r2SCAN gives La2Pd4Zn3Al (P-4m2) an atomic volume of 19.4 A^3/atom.